Simulation summary

compound & symmetry & system & functional & dNN(Sn–Al) at q = -1 [Å] & displacement of Sn from the lattice site in charge state -1 [Å] \\
\hline
InAl3P4 & P-43m & Sn on P's site, an ordered alloy & HSE06 hybrid DFT & 2.54 & 0.05 \\